DFT results

1. wurtzite GaP, (101̄0) surface plane, 13.3 Å thick film: DFT (PBE) valence band maximum below the vacuum level 5.22 eV [measured: GaP (F-43m): ionisation energy = 5.83 eV (photothreshold)]
2. zinc-blende SiGe in F-43m, (110) surface, 9.8 Å film, hydrogen-capped: DFT (PBEsol) valence band maximum below the vacuum level 4.49 eV
3. In₂Ga₂Te₂SeS, ultrathin sheet: r2SCAN meta-GGA valence band maximum below the vacuum level 5.77 eV
4. Tl2Ti2AsPSe10 in Cm, sheet, 1 layer: r²SCAN+rVV10 valence band maximum below the vacuum level 5.94 eV
5. ordered W₀.₅Mo₀.₅Se₂ in Pmmn, ultrathin sheet, layer count 2: r²SCAN+rVV10 valence band maximum below the vacuum level 5.32 eV
6. SnPt2S2TeSe3, sheet: r2SCAN meta-GGA (remark: doubtful) valence band maximum below the vacuum level 5.88 eV
7. GeBiSbTe₄ in R3m, ultrathin sheet, 1-layer: optB88-vdW (remark: doubtful) valence band maximum below the vacuum level 5.21 eV
8. Ag2CO3 in P21/m, (001) surface, 14.8 Å film: DFT (PBEsol) valence band maximum below the vacuum level 6.20 eV
9. ordered Ge₀.₅Si₀.₅O₂ in Pc, (010) surface plane, 21.4 Å thick film: DFT (PBE) valence band maximum below the vacuum level 8.00 eV
10. B₃N₂As in Imm2, (100) surface plane, 7.1 Å thick film: DFT-LDA valence band maximum below the vacuum level 5.83 eV
11. GeSb₂Se₄ in R3m, ultrathin sheet, 1-layer: DFT (PBE) (remark: doubtful) valence band maximum below the vacuum level 4.83 eV
12. K₂S in Fm3̄m, (111) surface plane, 12.5 Å thick film: DFT-LDA valence band maximum below the vacuum level 3.50 eV
13. Ag₂Se in Cmcm, (100) surface plane, 9.2 Å thick film: DFT (PBE) valence band maximum below the vacuum level 5.46 eV
14. beta-GaN, (110) surface plane, 6.4 Å thick film: DFT-LDA valence band maximum below the vacuum level 6.14 eV [measured: GaN (P63mc): ionisation energy = 7.5 eV (p-type; sum of electron affinity and band gap)]
15. TiGe₂O₆ in C2, (001) surface plane, 17.6 Å thick film: PBE+U valence band maximum below the vacuum level 8.02 eV
16. Ga₂BSbAs₂ in P3m1, (112̄0) surface plane, 7.8 Å thick film: r2SCAN meta-GGA valence band maximum below the vacuum level 5.08 eV
17. matlockite-type SrFBr in P4/nmm, (100) surface, 8.3 Å film: r2SCAN meta-GGA valence band maximum below the vacuum level 6.25 eV
18. β-Si₃N₄, (0001) surface plane, 5.8 Å thick film: AM05 valence band maximum below the vacuum level 6.04 eV
19. BeHgZnTe₃ in Cm, (010) surface plane, 6.4 Å thick film: DFT (PBEsol) valence band maximum below the vacuum level 5.19 eV
20. Si, (111) surface plane, film thickness: 15.7 Å, termination: H: DFT (PBEsol) valence band maximum below the vacuum level 4.70 eV
21. PtPdTe₄ in P2₁/c, (001) surface plane, 6.6 Å thick film: r2SCAN meta-GGA valence band maximum below the vacuum level 4.92 eV
22. CdSnSb₂ in P3m1, (112̄0) surface plane, 4.6 Å thick film: optB88-vdW valence band maximum below the vacuum level 5.05 eV
23. Sc₂Ge₂S₅ in P3̄m1, ultrathin sheet, layer count 2: DFT-LDA valence band maximum below the vacuum level 6.23 eV
24. SiC in Ama2, (100) surface plane, 8.6 Å thick film: optB86b-vdW valence band maximum below the vacuum level 5.19 eV [measured: SiC (phase not stated): ionisation energy = 6.5 eV (approximate value)]